* Ag1 La3 S7 Sn1 (P6_3, hexagonal), (11-20) slab, terminated by half a layer of Ag2Sn2S2 over 2 S, from the bulk band edges: r2SCAN meta-GGA ionization potential (IP) 5.75 eV
* MgSe (R3m), (01-12) surface, ending in half a plane of Mg over Se and Se, from the bulk band edges: HSE06 hybrid DFT ionization potential (IP) 6.99 eV
* Ca1 F8 Li1 U1 (I-4, tetragonal), (112) slab, terminated by F over F and F, from the bulk band edges: HSE06 hybrid DFT ionization potential (IP) 9.46 eV
* Al7 Ga1 O12 (R-3, rhombohedral), (10-11) slab, terminated by 4 O over GaAl3, from the bulk band edges: HSE06 hybrid DFT ionization potential (IP) 7.98 eV
* Cs1 P7 (Pbcm, orthorhombic), (100) slab, terminated by P over 2 P, from the bulk band edges: HSE06 hybrid DFT ionization potential (IP) 4.98 eV
* In2Te5(II), (001) slab, terminated by Te over Te and In, from the bulk band edges: r2SCAN+rVV10 ionization potential (IP) 5.10 eV
* Bi1 Ga1 Pt2 Zr2 (I-42d, tetragonal), (101) slab, terminated by Pt over ZrBi, from the bulk band edges: HSE06 hybrid DFT ionization potential (IP) 4.47 eV
* Be1 S2 Zn1 (Pna2_1, orthorhombic), (110) slab, terminated by BeS over BeS, from the bulk band edges: r2SCAN meta-GGA ionization potential (IP) 6.58 eV
* melilite-type Ba2MgGe2O7, (100) slab, terminated by O over Ba, from the bulk band edges: r2SCAN meta-GGA ionization potential (IP) 7.05 eV
* Al1 Ca1 F1 O4 Si1 (C2/c, monoclinic), (110) slab, terminated by SiO over O, from the bulk band edges: HSE06 hybrid DFT ionization potential (IP) 10.33 eV
* forsterite (Mg2SiO4) (Pnma, orthorhombic), (110) slab, terminated by 2 O over SiO, from the bulk band edges: HSE06 hybrid DFT ionization potential (IP) 9.17 eV
* Ba1 Cu2 S4 Sn1 (P3_121, trigonal), (10-10) slab, terminated by S over Sn, S and Cu, from the bulk band edges: HSE06 hybrid DFT ionization potential (IP) 5.04 eV
* Bi1 Ga1 Pd2 Zr2 (I-42d, tetragonal), (101) slab, terminated by Pd over ZrBi, Pd and ZrGa, from the bulk band edges: r2SCAN meta-GGA ionization potential (IP) 4.19 eV
* Ag1 Cu1 Hg1 S4 Si1 (I-4, tetragonal), (001) slab, terminated by Cu (out of AgCu) over 2 S, from the bulk band edges: r2SCAN meta-GGA ionization potential (IP) 5.19 eV
* Ba8 H2 O1 Sb4 (I4/mmm, tetragonal), (101) slab, terminated by half a layer of BaO over Ba, from the bulk band edges: r2SCAN+rVV10 ionization potential (IP) 2.49 eV
* Ca3CuIrO6 (C2/c), (110) surface, ending in O over Ca, from the bulk band edges: r2SCAN meta-GGA ionization potential (IP) 3.90 eV